CsVWO6 (cesium vanadium tungsten oxide) (Ima2, No. 46); HSE06; calculated least direct gap: 4.08 eV; density: 5.77 g/cm³; energy above competing phases: 13 meV/atom
HfI2Br (C2/m, No. 12); r2SCAN; energy of formation: -1.12 eV per atom
PtInSi2 (platinum indium silicide) (P21/m, No. 11); r2SCAN; net moment: 0.00 μB per atom
BaMgMoO5 (C2/m); r2SCAN; energy of formation: -2.73 eV per atom
Sc-Mg-Co compound Sc2Mg3Co3 (R-3m, No. 166); r2SCAN; calculated band gap: 0.00 eV
Mg3Al3N5 (magnesium aluminum nitride) (Pc, No. 7); G0W0 from r2SCAN; least direct gap by G0W0 from r2SCAN: 4.13 eV; excess of the least direct gap over the band gap by G0W0 from r2SCAN: 0.00 eV
BaZnGe (barium zinc germanide) (P63/mmc, No. 194), (20-23) surface; r2SCAN; surface energy: 0.76 J/m²
C14H8N2Se (P21, No. 4); r2SCAN+D4; energy of formation: 0.12 eV per atom
Co3Sn3As4 (C2/c); r2SCAN+rVV10; largest atomic moment: 0.56 μB; magnetisation: 0.06 T; size of the spin polarisation at Fermi level: 25 %; lead of parallel spins over the best other order: 8 meV per magnetic atom
Ba2PF (Pca21, No. 29); r2SCAN; density: 4.53 g/cm³; energy above competing phases: 44 meV/atom; cohesive energy: 4.39 eV/atom
Rb5GeO3(NH)(NH2) (P-1), gap: HSE06, wavelength: 589, thickness: 500; r2SCAN with independent particles and HSE06's gap, at 589 nm; refractive index at 589 nm, if that lies below the direct gap: 1.69; birefringence at 589 nm, if that lies below the direct gap: 0.046
Ir2S3 (Pbcn); r2SCAN+rVV10; calculated least direct gap: 1.15 eV